First-principles data

Formula, System, Functional, Bader charge of O (ground state) [e], Change in the Bader charge of O (from the perfect crystal) [e]
α-quartz O2Si, "(V_Si + H_i) complex, charge -1, atom: O with 1 Si at 1.56 Å, 1.4 Å from the defect", r²SCAN, -1.53, 0.09